Simulation summary

formula; system; functional; remark; Fermi contact term of the ¹¹⁹Sn hyperfine interaction [MHz]; A_dip(¹¹⁹Sn) (A∥ = A_iso + 2A_dip) [MHz]
cassiterite (SnO2); vanadium substitutional on Sn, charge 0, spin 1/2, about D2h symmetry, nucleus: Sn with 6 O at 2.05 to 2.08 Å, 3.17 Å from the atom with the most spin, mean of 2 alike; PBEsol on HSE06 geometries; the isotropic part lacks core polarization; -1355; -6.45